## oxygen vacancy with incorporated hydrogen near the interface between amorphous ZrO₂ and the amorphous Al₂O₃ beneath it, in the amorphous Al₂O₃, 1.9 Å away from interface 1
DFT-r2SCAN results
remark: one site in one model; a lower structure may be missing; the passivant doesn't stay bonded at the defect; not checked against measurements
binding energy E_b referenced to an isolated H atom, positive for a bound state, with the defect charge unchanged at +2: 0.18 eV